Calculated properties

Compound; System; Method; Remark; Result
densified form of amorphous SiO2; one Xe atom, at one cell's bottleneck, in a ring of 9 Si and 9 O atoms, centred 1.64 Å from the nearest atom of the undisturbed glass, closest contact Xe to O 2.68 Å; r2SCAN+rVV10; "not checked against measurements; the glass is a bond-switching model"; "permeation energy barrier ΔE_perm (top of the easiest pathway through the glass, with the free gas as zero) 4.49 eV; diffusion energy barrier ΔE_diff (top of the easiest pathway through the glass, with the lowest-energy site as zero) 3.71 eV; zero-point energy (ZPE) correction to the energy barrier for permeation 0.02 eV"
amorphous silicon oxycarbide with 9% C and no H (modelled as Si42C10O64); one CO molecule, at one cell's bottleneck, in a ring of 6 Si, 1 C and 5 O atoms, centred 1.78 Å from the nearest atom of the undisturbed glass, closest contact C to O 2.30 Å; PBE0-D3(BJ) on r2SCAN+rVV10 geometries; "not checked against measurements; the glass is a bond-switching model; for the intact gas, which may also react with the glass"; "permeation energy barrier ΔE_perm (top of the easiest pathway through the glass, with the free gas as zero) 2.56 eV; diffusion energy barrier ΔE_diff (top of the easiest pathway through the glass, with the lowest-energy site as zero) 2.93 eV"